Simulation summary

formula & space group & system & functional & remark & result \\
\hline
monoclinic ZrO2 & P21/c & Li on Zr's site, charge -2, spin 1/2, about C1 symmetry, nucleus: Zr with 7 O at 2.03 to 2.25 Å, 2.17 Å from the atom with the most spin & HSE & this charge is never the stable one; the isotropic part is numerically unsure by about 3 MHz; the isotropic part lacks core polarization & isotropic ⁹¹Zr HFCC 12.7 MHz \\
m-HfO$_2$ & - & nearest-neighbor Lu$_\text{Hf}$–Al$_\text{Hf}$ pair, charge -1, spin 1/2, about C1 symmetry, nucleus: Hf with 7 O at 2.02 to 2.30 Å, 2.14 Å from the atom with the most spin & DD-PBE0 on HSE06 geometries & this charge is never the stable one & integrated spin magnetization in the atom's Voronoi volume -0.016 electrons \\
zinc-blende SiGe & F-43m & Hg on Si's site, an ordered alloy, charge +1, spin 3/2, about Td symmetry, nucleus: Si with 4 Ge at 2.38 to 2.40 Å, 3.96 Å from the atom with the most spin, mean of 12 alike & DD-PBE0 on HSE06 geometries & the ground state is unsure; probably depends on the cell's size; sensitive to the k-mesh; the isotropic part lacks core polarization & A$_{iso}$(²⁹Si) 0.13 MHz; anisotropic ²⁹Si hyperfine constant b (A∥ = a + 2b) -1.14 MHz \\
the aqueous half-reaction [WO2F4]²⁻ + H⁺ + e⁻ ⇌ [WOF4(OH)]²⁻ & - & - & PBE0-D3(BJ)/SMD//B3LYP-D4 with no outer waters & the same calculation in ωB97M-V/SMD missed its lab check; the method's mean absolute error on like measurements is 0.38 V & standard redox potential (vs. SHE) -0.54 V \\
HfZrO$_4$ & Pc & C$_\text{O}$ center, O position, neighbour shell 2 Hf + 2 Zr averaging 2.19 Å, spin moment 1 μB at q = +5, 0 μB at q = +4 & HSE & it has rearranged away from the named sites; one charge is never the lowest (negative U); an unsure charge correction; a lower structure may be missing & (+5/+4) defect level above the top of the valence band 1.78 eV; (+5/+4) defect level below the bottom of the conduction band 3.84 eV \\
Sn substituting for Ti at the (113) twin boundary in C54 TiSi2 & - & one solute atom per 0.72 nm², with a the shortest axis and c the longest & GGA-PBEsol & not checked against measurements; the solute relaxes over 1 Å off that site & solute segregation energy to the energetically preferred site from a substitutional site in bulk TiSi$_2$ (negative if bound) -1.93 eV \\
bixbyite Y$_2$O$_3$ & - & nearest-neighbor Zr$_\text{Y}$–Ge$_\text{Y}$ pair, charge +1, spin 1/2, on the Y site with 6 O at a mean 2.28 Å and the Y site with 6 O at a mean 2.28 Å, about C1 symmetry, nucleus: O with 1 Zr at 2.00 Å and 2 Y at 2.21 to 2.30 Å, 3.04 Å from the atom with the most spin & PBEsol on HSE06 geometries & this charge is never the stable one & isotropic hyperfine interaction with the oxygen-17 nucleus -25.7 MHz; anisotropic ¹⁷O hyperfine coupling constant b (A∥ = a + 2b) -5.55 MHz; integrated spin magnetization in the atom's Voronoi volume 0.053 electrons \\
α-cristobalite SiO$_2$(101) with a single-silanol density of 4.9 nm⁻² & - & reaction O-AlMe(OH)* + H2O → O-Al(OH)2* + CH4 (co-reactant's ligand exchange; following O-H* + AlMe3 → O-AlMe2* + CH4 and then O-AlMe2* + H2O → O-AlMe(OH)* + CH4; the grafted Al is bonded to one O and one OH of the surface), slab area 1.63 nm² per cell & HSE06-D3(BJ)//r²SCAN+rVV10 & not checked against measurements & E$_{rxn}$ (non-interacting reactants to non-interacting products) -1.28 eV; reaction energy from separated reactants to separated products at the most favorable site found -1.39 eV; energy change on going from infinitely separated reactants to surface-bound products, before any desorb -1.45 eV; desorption energy of the gas-phase product 0.17 eV \\
amorphous oxide of In and Ga in the atomic ratio 2:1 & - & In atom (bonded to 5 O; 3.43 Å from the defect) at two interstitial H from a split H2 (charge 0; as one H on metal and a hydroxyl; the metals nearest to either H are In at 1.8 Å, Ga at 2.6 Å, In at 2.7 Å, In at 2.7 Å and In at 2.8 Å) & LAK on r²SCAN geometries & such values missed their lab check, which had only other elements; a learned potential made the glass & quadrupole coupling constant C_Q of ¹¹⁵In -302 MHz \\
amorphous In-Ga oxide (In:Ga = 1:5) & - & O atom (bonded to 3 Ga; 2.83 Å from the defect) at an O vacancy (charge +2; the missing O was bonded to 3 Ga; nearest metals Ga at 1.8 Å, Ga at 1.9 Å, Ga at 3.3 Å, Ga at 3.5 Å and Ga at 3.6 Å) & r²SCAN & such values missed their lab check; a learned potential made the glass; includes a lasting rearrangement of the glass & C_Q(¹⁷O) 4.74 MHz; quadrupole asymmetry parameter η 0.57 \\
the reaction cyclo[C(CH2CH2)CHCHCHCH]* + O* → cyclo[C(CH2CH)CHCHCHCH]* + OH* on Ir(100) & - & - & optB88-vdW//rev-vdW-DF2 & not checked against measurements & ΔE of reaction with adsorbates at infinite separation -0.45 eV \\
MoOCl$_3$ adsorbed on Mo(110) with a precoverage of 3.6 C$_2$H$_5$ nm⁻² & - & cell cross-section 1.12 nm^2 & r²SCAN+rVV10//rev-vdW-DF2 & the same calculation in rev-vdW-DF2 missed its lab check on clean surfaces; it may split as it lands & E$_{ads}$ (negative if bound) -4.79 eV \\
reaction Cu(cyclo[CCH2CH2CHCHCH2CH2CH])(hfac)* → Cu(hfac)* + cyclo[CCH2CH2CHCHCH2CH2CH]* on Al/Cu-terminated θ-CuAl2(101) & - & hfac: hexafluoroacetylacetonate & harmonic transition-state theory on rev-vdW-DF2 & this method missed its lab check on barriers; the saddle has no imaginary mode on a rigid slab; the barrier may be too low, as DFT didn't follow the whole path & log10 of the forward rate constant in s⁻¹ at 200 °C 10.0; log10 of the forward rate constant in s⁻¹ at 300 °C 10.5; log10 of the forward rate constant in s⁻¹ at 400 °C 10.9; log10 of the reverse rate coefficient in s⁻¹ per surface site at 300 °C, for unit coverages of the reacting species 4.6 \\
product complex of the gas-phase ligand exchange Rh(C2H4)2(acac) + Si2H6 → RhH(C2H4)2 + CH3C(O)CHC(CH3)OSiH2SiH3 & - & singlet; acac: acetylacetonate & PBE0-D3(BJ)//ωB97X-D3(BJ) & not checked against measurements & enthalpy at 298 K with respect to the infinitely separated reactants -92.7 kJ/mol \\
reaction Ru(CH2CHCH2)2(cod)* → Ru(cyclo[CCH2CH2CHCHCH2CH2CH])(CH2CHCH2)2* + H* on Ru(0001) precovered with 7.5 CO per nm² & - & 1.59 nm² cell, cod: 1,5-cyclooctadiene & harmonic transition-state theory on rev-vdW-DF2 & this method missed its lab check on clean surfaces' barriers; the barrier may be too high, as the path starts above the reactants' lowest state; may be too fast, as any rise to the separated fragments isn't counted & log10 of the forward rate constant in s⁻¹ at 200 °C -1.7; log10 of the forward rate constant in s⁻¹ at 300 °C 0.8; log10 of the forward rate constant in s⁻¹ at 400 °C 2.6 \\
phosphorus-doped oxide (PSG) with 1 P per 8 Si (Si$_{32}$P$_4$O$_{74}$ cell) & - & reaction P=O + H2 → P(H)-OH of one molecule with one P=O bond, for one 1.46 Å P=O bond chosen for a low-energy transition state, attacked P bonded to 4 O, double-bonded O to 1 P & rev-vdW-DF2 on r²SCAN+rVV10 geometries & not checked against measurements; the glass is a bond-switching model & pre-reaction complex (PRC) formation energy from the free gas molecule and the empty glass host -0.02 eV \\